Calculated properties

When Na2GeTeO6 (space group P-31c) (at 600 K) is calculated with r2SCAN, the median phonon MFP for thermal transport is 14 nm, the thermal-conductivity-weighted median phonon group velocity is 3.4 km/s and the median lifetime of heat-carrying phonons is 3.7 ps. We ran r2SCAN on SrAg2P4O12 (space group P4/nbm) (at 600 K) and found that its median phonon MFP for thermal transport is 1.7 nm, its thermal-conductivity-weighted median phonon group velocity is 1.9 km/s and its median lifetime of heat-carrying phonons is 0.96 ps.